r²SCAN+rVV10 on r²SCAN geometries run on single Co impurity atom in H-free SiOC glass with 9% C, q = +1 e, averaged over the simulation cells (remark: not checked against measurements; the glass is a bond-switching model) finished: barrier for 10 Å migration out of its deepest site = 1.03 eV
r²SCAN run on SiO2 in P41212, α-cristobalite structure, in shear on (001) along [010], other stresses relaxed finished: d(Si–O) of the most stretched bond at shear strain γ = 0% = 1.614 angstrom, d(Si–O) of the most stretched bond at shear strain γ = 1.4% = 1.616 angstrom, d(Si–O) of the most stretched bond at shear strain γ = 2.4% = 1.619 angstrom, d(Si–O) of the most stretched bond at shear strain γ = 3% = 1.620 angstrom, d(Si–O) of the most stretched bond at shear strain γ = 3.5% = 1.621 angstrom, d(Si–O) of the most stretched bond at shear strain γ = 4.4% = 1.622 angstrom
r²SCAN+rVV10 on rescaled r²SCAN geometries run on cubic ZrN in Fm3̄m, no. 225, bound O–vacancy pair, with the vacancy on the Zr site,, O uptake from H₂O with H₂ evolution, at a site bordered by 3 Zr and 4 N, counting the cost of creating the vacancy by moving one Zr to its elemental phase (remark: not checked against measurements; a site further from the vacancy may bind it more) finished: energy of solution ΔE_sol (ZPE not included) = 4.25 eV, solution energy E_sol with r²SCAN ZPE = 4.05 eV
HSE run on P42/nmc HfO₂ with 1.56% of the anion sites occupied by N and 1.56% by H, fully relaxed Hf₃₂O₆₂NH supercell (remark: not checked against measurements) finished: average ion-clamped dielectric constant ε_∞ = 4.53
r²SCAN+rVV10 run on bare MgO(100), band of the antisymmetric deformation of CH3 bonded to Si (mixed with the antisymmetric deformation of CH3 bonded to N; 3 modes per cell) at the reacting site after the step SiMe3(NMe2) → SiMe3* + NMe2*, 1.4 nm² supercell (remark: such values missed their lab check in r2SCAN+rVV10; the product may have lower forms) finished: intensity-weighted ⟨ν̃_harm⟩ = 1432 1/cm, harmonic vibrational frequency upon H-to-D isotopic substitution = 1033 1/cm
RPBE//r²SCAN+rVV10 run on CoF₂ in its bulk form in P42/mnm, etch reaction CoF2(s) + Hhfac(g) → CoF(hfac)(g) + HF(g) (remark: only r2SCAN+rVV10 has a lab check's verdict) finished: overall reaction energy, normalized per atom removed = 0.89 eV
HSE run on quartz-type GeO₂, Y dopant on a Ge site, charge +2, spin 3/2, about C1 symmetry, nucleus: O with 1 Ge at 1.79 Å, with the most spin (remark: a lower, rearranged state exists; a state with opposed spins is lower; the ground state is unsure) finished: p-orbital spin population in the atom's PAW sphere = 0.778 electrons
DD-r²SCAN + one-dimensional multiphonon theory with HSE06 coupling run on zinc blende ZnSe, missing Zn atom, total magnetic moment 1 μB for q = +1 and 0 μB for q = 0 (remark: the same atoms are lower as another defect; from an extrapolated curve; near or past the s-wave limit, so it only shows fast capture; such values missed their lab check badly, and real capture can be far faster) finished: direct MPE hole capture cross section at room temperature (initial charge 0) = 1.4e-13 cm²